calcium magnesium orthosilicate in Pnma was studied in r2SCAN, where its heat of formation equals -3.2 eV atom⁻¹. As measured, it has a formation enthalpy of -2263.1 kJ/mol, or -3.3508 eV/atom (monticellite, 298 K).
Within r2SCAN, the La-Mg-Ag compound LaMg3Ag4 in R-3m is found to have a heat of formation of -0.2 eV atom⁻¹.
the Ca-Hf-Ni-Al compound CaHfNi2Al4 in Amm2 was studied in r2SCAN, where its heat of formation equals -0.5 eV atom⁻¹.
Within r2SCAN, Sc6Mn2Ga in Immm is found to have a heat of formation of -0.2 eV atom⁻¹.
Within r2SCAN, the yttrium cobalt platinum germanide Y2CoPt4Ge3 in P-4m2 is found to have a heat of formation of -0.9 eV atom⁻¹.
Within r2SCAN+rVV10, Ba2BiMnSe5 in Cmc21 is found to have a heat of formation of -1.4 eV atom⁻¹.
Within r2SCAN, the magnesium nickel arsenide MgNiAs in Pnma is found to have a heat of formation of -0.5 eV atom⁻¹.
Li2ScTiO4 in Imm2 was studied in r2SCAN+U, where its heat of formation equals -3.1 eV atom⁻¹.
Within r2SCAN+rVV10, La2AuGaSe5 in Cmc21 is found to have a heat of formation of -1.4 eV atom⁻¹.
ZrTiCSe in P-3m1 was studied in r2SCAN, where its heat of formation equals -1.3 eV atom⁻¹.
Within r2SCAN, Ti2VW in F-43m is found to have a heat of formation of 0.0 eV atom⁻¹.
InCsPo2 in I4/mcm was studied in r2SCAN+rVV10, where its heat of formation equals -0.7 eV atom⁻¹.
Within r2SCAN+rVV10, C6H10CuN2O6S in P-1 is found to have a heat of formation of -0.6 eV atom⁻¹.
Within r2SCAN, ordered Ba0.5Sr0.5Si2 in Pnma is found to have a heat of formation of -0.4 eV atom⁻¹.
Within r2SCAN, ScPdAg2 in Pmmn is found to have a heat of formation of -0.5 eV atom⁻¹.
Within r2SCAN, the barium nickel nitride BaNiN in P4/mmm is found to have a heat of formation of -0.6 eV atom⁻¹.
Within r2SCAN, the V-W-Mo compound V2W4Mo in P1 is found to have a heat of formation of -0.1 eV atom⁻¹.
the cesium barium uranium telluride Cs3Ba2UTe6 in C2/m was studied in r2SCAN+rVV10, where its heat of formation equals -1.5 eV atom⁻¹.
Sr2H3Br in P-3m1 was studied in r2SCAN, where its heat of formation equals -1.1 eV atom⁻¹.
Within r2SCAN, the dysprosium aluminum silicide Dy2Al3Si2 in C2/m is found to have a heat of formation of -0.6 eV atom⁻¹.
Within r2SCAN, MnNa4Ge2Se6 in C2 is found to have a heat of formation of -1.0 eV atom⁻¹.
Within r2SCAN+rVV10, the rubidium plutonium vanadium selenide Rb2Pu2VSe6 in C2/m is found to have a heat of formation of -1.5 eV atom⁻¹.
Within r2SCAN, Sc4Ir3Ga in P4/mmm is found to have a heat of formation of -1.0 eV atom⁻¹.
Within r2SCAN+rVV10, the Ca-Ag-Bi compound Ca2AgBi in P4/mmm is found to have a heat of formation of -0.6 eV atom⁻¹.